DFT results

Compound & Space group & Method & Mean atomic volume [Å^3/atom] \\
\hline
Ni$_{4}$Fe & I4/m & DFT (r2SCAN) & 10.8 \\